Q: What does PBEsol+DMFT give for indium on the molybdenum site (site 3 of 3) in WMo3Se4Te4 (space group Pmm2) (1 in every 6 substituted)?
A: The max. long-lived d moment (PM state) is 0.424 μB and the max. instantaneous d moment is 1.832 μB.